## MgPdGa2 in Cmcm
r2SCAN results
lightness in the CIE L*a*b* color space: 81
a*: 6
b* coordinate in CIELAB colour space: 2
CIELAB chroma C*: 6